BEEF-vdW on rev-vdW-DF2 geometries gives an ordered monolayer of the alcohol C8H18O (R-OH → RO* + H*, R = octyl, H* on a surface anion) on bare (-111) surface of the monoclinic polymorph of HfO2 (2.29 molecules per nm², 1 per cell) (remark: not checked against measurements) a reaction energy per molecule (from the uncoated surface and the gas, negative if favourable) of -1.69 eV.

r²SCAN+rVV10 on rev-vdW-DF2 geometries gives an ordered monolayer of the thiol C6H6S (R-SH → RS* + ½ H2, R = phenyl) on bare W(110) substrate (3.54 molecules per nm², 1 per cell) (remark: not checked against measurements) a reaction energy per molecule (from the uncoated surface and the gas, negative if favourable) of -2.97 eV and a work function of the uncoated surface of 5.01 eV.

optB88-vdW on rev-vdW-DF2 geometries gives an ordered monolayer of the thiol C11H24S (R-SH → RS* + ½ H2, R = undecyl) on bare Cu(111) (3.64 molecules per nm², 1 per cell) (remark: not checked against measurements; without the metal adatoms that real thiolates bind) a reaction energy per molecule (from the uncoated surface and the gas, negative if favourable) of -2.34 eV.

BEEF-vdW on rev-vdW-DF2 geometries gives an ordered monolayer of the thiol C12H10S (R-SH → RS* + ½ H2, R = biphenyl-4-yl) on bare Ru(0001) (3.17 molecules per nm², 1 per cell) (remark: not checked against measurements) a reaction energy per molecule (from the uncoated surface and the gas, negative if favourable) of -2.15 eV and a work function of the uncoated surface of 5.23 eV.

rev-vdW-DF2 predicts that an ordered monolayer of the aminosilane C14H16F17NSi (O-H* + R-SiMe2(NMe2) → O-SiMe2R* + HNMe2, R = 1H,1H,2H,2H-perfluorodecyl) on hydroxylated α-Al2O3(0001) surface with 15.3 bridging OH groups per nm² (3.41 molecules per nm², 2 per cell) (remark: not checked against measurements) has a reaction energy per molecule (from the uncoated surface and the gas, negative if favourable) of 0.86 eV and a reaction energy per area (from the uncoated surface and the gas, negative if favourable) of 2.9 eV/nm².